Formula	Space group	Case	Functional	Result
orthorhombic Be2GaGe2N5	Cmc2_1	-	DFT-HSE06	calculated smallest direct gap 3.72 eV; calculated band gap including spin-orbit coupling 3.72 eV
rhombohedral RaBaPt	R3m	-	r2SCAN+rVV10	interlayer slip barrier per unit area 0.80 meV Å⁻²; interlayer sliding barrier (at the harder gap if there are two) 0.80 meV Å⁻²
monoclinic BaAgCuGeS4	C2	carriers: holes	DFT-HSE06	HSE06 hole effective mass along the lightest direction 0.50 m_0; largest principal hole effective mass (HSE06) 0.79 m_0; assured valence-band density of states effective mass at the HSE06 level 0.63 m_0; valence-band N_v*K* at the HSE06 level 1.0; assured valence-band Fermi surface complexity factor N_v*K* from HSE06 1.0; minimum vertical separation between the two highest valence bands near the VBM (HSE06) 1.28 eV
monoclinic CuS4O13	P2_1/c	-	r2SCAN+U+rVV10	calculated smallest direct gap 2.22 eV
CuTcO4	I41/a	-	DFT-r2SCAN	bulk modulus B_0 37 GPa
rhombohedral Sn2TeSe	R3m	-	r2SCAN+rVV10	elastic shear modulus 21 GPa; Young's modulus of elasticity 53 GPa
cubic Ir2ZnSi	Fm-3m	-	DFT-r2SCAN	volume 13.1 Å³/atom
tetragonal CsNa2Ba2H5Br2	I4/mmm	-	DFT-r2SCAN	bulk modulus B_0 24 GPa